Simulation summary

| Formula | Symmetry | System | Theory | Remark | Result |
|---|---|---|---|---|---|
| clean Rh(111) | - | Ru atom (in C5H5Ru; bonded to 5 C, and to 3 Rh of the surface) of reacted RuCp2 (split into C5H5Ru (on Rh) and C5H5 (on Rh)), coverage 1.01 per nm² | PBEsol ΔSCF on r2SCAN+rVV10 geometries | not checked against measurements; other products may be lower; less sure for a transition metal in a compound | core-level Ru 3d5/2 binding-energy shift (relative to Ru bonded to 10 C in gaseous RuCp2, after adding the adsorbate-free surface's work function) -0.73 eV |
| amorphous HfO₂ surface at a coverage of 6.7 OH per nm² | - | C atom (in C12H33HfN4; bonded to 2 H, N and C; C-N 1.45 Å, C-C 1.52 Å; one of 3 alike) of reacted Hf(NEtMe)4 (turned into C12H33HfN4 (with H from the slab, on O)), coverage 0.42 per nm² | r2SCAN ΔSCF on r2SCAN+rVV10 geometries | its lab check passed, but had no case like this; one small patch, and a learned potential made the glass; other products may be lower | C 1s core ionization energy (relative to the vacuum level of the surface with no adsorbate, calibrated using one experimental peak) 289.92 eV |
| initially bare Si(100), with buckled dimers (p(2×2)), after adding 13.5 F per nm² | - | one impact of a neutral 5 eV Cl atom, incident along the normal, aimed at a point 0.1 Å from the highest Si atom, on a line that passes 1.30 Å from F 0.8 Å above the top and 1.50 Å from F 0.6 Å above the top, slab at 0 K, depths below the host's highest atom, negative above it | r2SCAN molecular dynamics | one trajectory, not a mean | net potential-energy increase ΔE_p after 116.3 fs 1.92 eV; net potential-energy increase ΔE_p after 158.7 fs 1.93 eV; net potential-energy increase ΔE_p after 201.5 fs 1.71 eV; net potential-energy increase ΔE_p after 242.1 fs 1.35 eV |
| Ge(100)-(2×1), with one Cl on each dimer atom, after adsorbing 3.1 O per nm² | - | removal of one surface atom as GeCl(g), 1.28 nm² cell | HSE06//r2SCAN+rVV10 | not checked against measurements; a rebuilt layer, which a real surface needn't reach; an upper bound | ΔE_rem (minimum over sites found, any ligands supplied by the surface) 3.76 eV |
| reaction Ni(EtCp)* → Ni(cyclo[C(CHCH3)CHCHCHCH])* + H* on Al-terminated NiAl(100) | - | - | harmonic transition-state theory on optB88-vdW//rev-vdW-DF2 | the same calculation in rev-vdW-DF2 missed its lab check on barriers | log10 of the forward rate coefficient in s⁻¹ at 200 °C 7.0; log10 of the forward rate coefficient in s⁻¹ at 300 °C 7.9; log10 of the forward rate coefficient in s⁻¹ at 400 °C 8.5; log10 of the reverse rate coefficient in s⁻¹ per surface site at 300 °C, for unit coverages of the reacting species 4.0 |
| alpha-aluminum oxide | - | Si_Al-C_O pair, charge 0, spin 1/2, about C1 symmetry, nucleus: Al with 5 O at 1.86 to 2.04 Å and 1 C at 2.00 Å, 2.0 Å from the atom with the most spin | PBEsol on HSE06 geometries | - | aluminum-27 nuclear quadrupole coupling eQV_zz/h -10.8 MHz; spin density integrated over the atom's Voronoi cell 0.023 electrons |
| beta-gallium(III) oxide | - | Zr_Ga-Be_Ga pair, charge +1, spin 1/2, on the Ga site with 4 O at a mean 1.84 Å and the Ga site with 6 O at a mean 2.00 Å, about C1 symmetry, nucleus: O with 1 Be at 1.61 Å and 2 Ga at 1.83 to 1.95 Å, 2.67 Å from the atom with the most spin | HSE06 | - | ¹⁷O isotropic hyperfine coupling constant -2.66 MHz; electron–nuclear dipolar coupling constant T for ¹⁷O (A∥ = A_iso + 2T) -3.92 MHz; nuclear quadrupole coupling constant of ¹⁷O 5.52 MHz; η_Q 0.43; spin density integrated over the atom's Voronoi cell 0.020 electrons; site-projected net spin of s character (PAW sphere) 0.001 electrons |
| SiO₂(101) (α-cristobalite, 4.9 single silanols/nm²) | - | reaction O-Mg(C5H5)* + H2 → O-MgH* + CpH (co-reactant's ligand exchange; following O-H* + MgCp2 → O-Mg(C5H5)* + CpH; the grafted Mg is bonded to one O and one OH of the surface), 1.63 nm² cell | r2SCAN+rVV10 | not checked against measurements | adsorption energy E_ads of the reactant (negative = exothermic) -0.08 eV; final-state energy with the by-product desorbed, referenced to the isolated reactants 1.36 eV; energy of the adsorbed products relative to the separated reactants, prior to desorption 0.68 eV; energy required to desorb the gaseous product 0.69 eV |
| fluorinated m-HfO₂(-111), F areal density 18.3 × 10¹⁴ cm⁻² | - | reaction Hf(C2H5)3* + F* → Hf vacancy + HfF(C2H5)3(g) at a top Hf atom (originally bonded to 6 F; already out on the surface, 6.3 Å from its lattice site), in a rebuilt form of the surface, 1.31 nm² cell | HSE06-D3(BJ)//r2SCAN+rVV10 | not checked against measurements; the surface has many rebuilt forms, and lower ones may exist; the surface is metastable, as it has a lower form | desorption energy of the volatile etch product 2.54 eV |
| wet-etch step in which H₃PO₄ in water breaks the Ga-N bond of the GaN cluster model GaCl₂(H₂O)-NH₂ | - | 3 further explicit waters, etchant at 1 mol/L, a path on which the metal first binds the new group | ωB97M-V/SMD//B3LYP-D4 | this method missed its lab check; the change with temperature is unreliable; the metal has fewer neighbors than in many solids, so may react far more easily than its film; the metal may hold too few waters; ωB97M-V's barriers on metals are below measured ones | free energy of activation ΔG_act (80 °C, max. rise from reactants or any prior minimum) 50.6 kJ mol⁻¹; log10(k_Eyring/s⁻¹) per bond at 80 °C with 1 mol/L etchant 5.4; free energy of activation ΔG_act (160 °C, max. rise from reactants or any prior minimum) 65.9 kJ mol⁻¹; log10(k_Eyring/s⁻¹) per bond at 160 °C with 1 mol/L etchant 5.0 |
| bare (0001) β-Si₃N₄ | - | surface Si atom (bonded to 3 N, and to C of the adsorbate; 0.3 Å below the adsorbate-free surface's top heavy atom) beside intact adsorbed SiMe4, coverage 0.67 per nm² | r2SCAN+rVV10 | the surface is metastable, as it has a lower form; at best metastable, as a reacted form is lower | d_min(Si–N) 1.62 angstrom; longest Si-N bond distance 1.81 angstrom; Si–C bond length to the adsorbate 2.01 angstrom |
| amorphous InGaZnO4 with 6.9 OH per nm² | - | band of the Ga-O stretch of OH bonded to Ga (one mode per cell) at the reacting site before the step O-SnMe3* + H2O → O-SnMe2(OH)* + CH4 (earlier: SnMe4 binds at O-H and loses Me as CH4), 1.2 nm² cell | PBEsol | not checked against measurements; one small patch, and a learned potential made the glass; rough, from few k-points | in-plane IR intensity per cell (x + y) 37 km/mol |
| Br loss from SiHBr* to give SiH* and Br* on the Si-terminated (210) facet of HfSi (axis convention b < c < a) | - | - | harmonic transition-state theory on rev-vdW-DF2 | this method missed its lab check on barriers | log10 of the forward rate coefficient in s⁻¹ at 200 °C 12.4; log10 of the forward rate coefficient in s⁻¹ at 300 °C 12.4; log10 of the forward rate coefficient in s⁻¹ at 400 °C 12.5; log10 of the reverse rate coefficient in s⁻¹ per surface site at 300 °C, for unit coverages of the reacting species 11.4 |
| aluminum nitride | - | Hᵢ-Ca_Al pair, net spin 0 μB at charge 0 and 1 μB at charge -1, in a metastable form at charge -1 | HISS | one charge is never the lowest (negative U); from an extrapolated curve; such values missed their lab check | ΔE_rel at q = -1, initial geometry q = 0 1.98 eV |
| amorphous In-Zn oxide (In:Zn = 1:2) | - | Zn atom (bonded to 4 O at 1.94 to 2.04 Å), defect-free, quenched sample 3 | LAK on r2SCAN geometries | such values missed their lab check; a learned potential made the glass | C_Q (e²qQ/h) of ⁶⁷Zn 35.9 MHz |
| (001)-oriented monoclinic HfO₂ on amorphous SiO₂ | - | Hf atom (bonded to 5 O at 2.07 to 2.31 Å and 1 Hf at 3.16 Å; 1.8 Å from the defect's centre; 1.6 Å into the monoclinic HfO2 from the interface) at an O vacancy (charge -1; spin moment 1 μB; 0.8 Å into the monoclinic HfO2 from the interface) in a stack | r2SCAN ΔSCF on HSE06 geometries | atoms' shifts narrowly missed their lab check; one small model of the interface; the mean of any spin-split line; the frozen core made Hf's shifts 21% too large in test molecules | Hf 4f BE shift vs. the same atom without the defect -1.49 eV |
| clean Mo(110) | - | Si atom (bonded to O and 3 C) of intact adsorbed SiMe3(OH), coverage 0.89 per nm² | r2SCAN ΔSCF on r2SCAN+rVV10 geometries | its lab check passed, but had no case like this; the hole is probably overscreened in this small cell | Si 2p3/2 binding energy (referenced to the Fermi level, calibrated to one measured line) 101.63 eV |
| Pt adatom on Ag(2 ML)/Pt(111), pseudomorphic | - | - | RPBE | the same calculation in r2SCAN+rVV10 missed its lab check on metal adatoms; the added element's arrangement is assumed | atomic adsorption energy with respect to the isolated atom (negative means binding) -3.155 eV |
| SiO₂ with an underlying Si₃N₄ layer | - | O atom (bonded to 3 Si at 1.76 to 1.83 Å; 4.3 Å from the defect's centre; 1.6 Å into the amorphous SiO2 from the interface) at an O vacancy (charge +2; 0.2 Å into the amorphous SiO2 from the interface) in a stack | HSE06 | one small model of the interface; the defect has rebonded away from its first site | O IAO charge (ground state) -0.83 e |
| amorphous GeSe₂ network | - | one CO molecule, at one cell's lowest site, centred 3.2 Å from the nearest atom of the undisturbed glass, closest contact C to Se 3.22 Å | rev-vdW-DF2 on r2SCAN+rVV10 geometries | not checked against measurements; a learned potential made the glass | dissolution energy (referenced to the free gas, negative if favorable) -0.20 eV |
| breaking of the Ti-O bond in a cluster model of TiO₂, Ti(OH)₂F-OTi(OH)₃, on reaction with HF₂⁻ in the aqueous phase | - | 3 further explicit waters, etchant at 1 mol/L, a path on which the metal first binds the new group | PBE0-D3(BJ)/SMD//B3LYP-D4 | this method missed its lab check; includes the metal's uptake of water; the metal may hold too few waters; forms with a further bridge, which can be much lower, were left out | ΔG of the reactant complex vs. separated reactants (25 °C) 2.8 kJ mol⁻¹; ΔG‡(TS1) vs. separated reactants (Ti–F formation, 25 °C) 12.9 kJ mol⁻¹; Gibbs free energy of the first intermediate (bond intact, new non-water ligand on the metal) relative to the separated reactants at 25 °C -31.9 kJ mol⁻¹; ΔG‡(TS2) with respect to the separated reactants for Ti–F bond formation at 25 °C -16.6 kJ mol⁻¹; G(INT2) − G(separated reactants) at 25 °C (bond intact, new non-aqua ligand on the metal) -48.2 kJ mol⁻¹; relative Gibbs energy of TS3 (Ti-O scission, 25 °C, separated reactants = 0) 6.1 kJ mol⁻¹ |
| amorphous In-Ga-Zn oxide (In:Ga:Zn = 5:1:6) | - | In atom (bonded to 5 O at 2.09 to 2.29 Å), defect-free, quenched sample 6 | r2SCAN with semicore states | such values missed their lab check, which had only other elements; a learned potential made the glass | C_Q (e²qQ/h) of ¹¹⁵In 225 MHz |
| amorphous Ga-Zn oxide (Ga:Zn = 1:5) | - | O atom (neighbours Zn at 1.92 Å (which has 5 O), Zn at 1.94 Å (4 O), Ga at 1.95 Å (4 O), Zn at 2.02 Å (4 O); 3.64 Å from the defect) at interstitial H (charge -1; as H on metal; nearest metals Zn at 1.6 Å, Ga at 1.7 Å, Ga at 3.1 Å, Zn at 3.2 Å and Zn at 3.4 Å) | r2SCAN | not checked against measurements; a learned potential made the glass; usually not the lowest form at this charge; without the cell's charged background, about 0.2 eV higher per unit of positive charge; with the core hole its sign may differ | initial-state contribution to the O 1s binding energy shift from the average over O atoms in the defect-free film -0.23 eV; initial-state ΔBE(O 1s) vs. the same atom without the defect -0.74 eV |
| P on Si's site with added H near the interface of pseudomorphic Si0.5Ge0.5 on Si(001) | - | 3.4 Å into the Si from interface 1 | r2SCAN | one site in one model; one charge is only metastable; the passivant doesn't stay bonded at the defect; the same calculation in HSE06 missed its lab check | +2/+1 trap level above the Si₀.₅Ge₀.₅ valence band edge -0.29 eV |
| initially bare Ru(0001), after adsorbing 1.3 I per nm² | - | removal of one surface atom as Ru(g), 0.76 nm² cell | r2SCAN+rVV10 | not checked against measurements; an upper bound | ΔE_rem (minimum over sites found, any ligands supplied by the surface) 8.23 eV |
| zirconium silicate | I4₁/amd | Hᵢ-V_O pair, charge -2, C1 symmetry | PBEsol at r2SCAN's lattice | - | minimum H-Zr bond distance at the defect in the 96-site cell with one k-point 1.896 angstrom |
| gallium arsenide | - | V_Ga-Se_As pair, charge -2, atom: As with 3 Ga at 2.42 to 2.43 Å, 2.2 Å from the defect | r2SCAN ΔSCF | such values missed their lab check; one k-point can split like atoms by about 0.3 eV | ΔE_B(As 3d) relative to the perfect crystal -1.13 eV; initial-state As 3d binding-energy shift with respect to the pristine crystal -1.11 eV; final-state term of the As 3d CLS (referenced to the defect-free bulk) -0.02 eV |
| amorphous ZnSnO₃ network | - | reaction Zn-O + H2O → Zn-OH + H-O of one molecule with one Zn-O bond, at one 2.06 Å bond picked as typical, with the attacked Zn bonded to 4 O, and the leaving O to 3 Zn and 1 Sn at angles of 86°, 109° and 118° to the bond | transition-state theory on r2SCAN+rVV10 | not checked against measurements; a learned potential made the glass; other bonds change too; the search is unsure in glasses with a metal; no tunnelling or back reaction | decadic logarithm of the rate in s⁻¹, normalised per bond, with the dissolved molecules in equilibrium with 1 bar of gas at 400 °C -2.9; decadic logarithm of the rate in s⁻¹, normalised per bond, with the dissolved molecules in equilibrium with 1 bar of gas at 900 °C 0.4 |
| diamond(100)-2×1 with two H per dimer (one per atom) and an adsorbed HF coverage of 4.0 nm⁻² | - | reaction HF(g) → HF(surface, split or whole), 1.01 nm² cell | r2SCAN+rVV10 | this method missed its lab check on metals; a rebuilt layer, which a real surface needn't reach | coverage-averaged reaction energy, 0 → this coverage -0.10 eV; interval-averaged reaction energy (coverage from 3.0/nm² to the current coverage) -0.48 eV |
| As dangling-bond centre with one As, one Ga and one In neighbour near the interface of Al₂O₃ and As-terminated In₀.₅Ga₀.₅As(001) | - | 1.3 Å into the In0.5Ga0.5As from interface 1, the upper As-terminated (001) face of In0.5Ga0.5As against Al2O3, total charge 0, reaction: As-H + NH3 → As-NH2 + H2 | RPBE | one path at one site in one model; may include a change elsewhere in the stack; not checked against measurements | forward activation energy 1.78 eV; reverse barrier 0.89 eV; energy of reaction (final minus initial state) 0.89 eV |
| reaction Al(CH3)2Cl* → Al(CH3)2* + Cl* on Al-terminated RuAl(100) precovered with 2.5 Me-amd per nm² | - | 1.61 nm² cell, Me-amd: N,N'-dimethylacetamidinate | harmonic transition-state theory on rev-vdW-DF2 | this method missed its lab check on clean surfaces' barriers; the saddle has no imaginary mode on a rigid slab; the layer rearranges into a higher form than its reference, and a lower one may exist; any barrier to entering the layer is left out; may be too fast, as any rise to the separated fragments isn't counted | log10 of the unblocked reaction probability per gas-surface encounter at 300 °C (no blocking by the layer) 0.0 |
| amorphous In-Ga oxide (In:Ga = 1:2) | - | O atom (bonded to 2 In and 1 Ga; 3.01 Å from the defect) at an O vacancy (charge +2; the missing O was bonded to 3 Ga; nearest metals Ga at 1.9 Å, Ga at 2.1 Å, Ga at 2.4 Å, Ga at 3.1 Å and In at 3.3 Å) | LAK on r2SCAN geometries | such values missed their lab check; a learned potential made the glass | ¹⁷O quadrupole coupling C_Q (eQV_zz/h) 5.47 MHz |